DFT results

Task: estimate the OFR2 result for monoclinic C<sub>6</sub>H<sub>8</sub>N<sub>2</sub>O<sub>2</sub> (P2<sub>1</sub>/c, No. 14) (at 2 GPa).
Answer: m<sub>h</sub>* (harmonic average over directions) 2.319 mₑ